r2SCAN run on MnIrCu2 in I4/mmm finished: energy of formation = -0.1 eV per atom
PET-OMAD-S+D3(BJ) (machine-learned potential) run on AuCNS in #58 finished: energy of formation = 0.4 eV per atom
r2SCAN run on spinel magnesium indium selenide finished: energy of formation = -0.9 eV per atom
PBEsol run on Rb4Pt2S2TeSe in #8 finished: energy of formation = -0.9 eV per atom
PBEsol run on SrLa2Se3 in P-3m1 finished: energy of formation = -2.0 eV per atom
PBEsol run on MnFePd in #107 (remark: not the ground state) finished: energy of formation = 0.1 eV per atom
PET-MAD-S 1.6 (machine-learned potential) run on In2AgZn in #99 finished: energy of formation = 0.0 eV per atom
r2SCAN run on Ba6PtAg in #38 finished: energy of formation = -0.3 eV per atom
rSCAN run on In2AlGaS4 in #121 (remark: doubtful: it includes the strain energy of another functional's geometry) finished: energy of formation = -0.8 eV per atom
r2SCAN run on ScTiCuGa in #99 finished: energy of formation = -0.4 eV per atom
PET-OMat-S (machine-learned potential) run on Ta3Ti2 in #139 (remark: doubtful: it relaxed to a cell whose proportions differ from the given one's by over 8%) finished: energy of formation = 0.1 eV per atom
PBEsol run on NbZr3CN3 in #25 finished: energy of formation = -1.6 eV per atom
PBEsol run on In5AlN5As in #156 finished: energy of formation = -0.1 eV per atom
r2SCAN+rVV10 run on RuAg4 in #166 finished: energy of formation = 0.2 eV per atom
rev-vdW-DF2 run on LiMgPtAs in F-43m finished: energy of formation = -0.6 eV per atom
HSE06 run on TaNb2AsBi2 in #44 finished: energy of formation = 0.0 eV per atom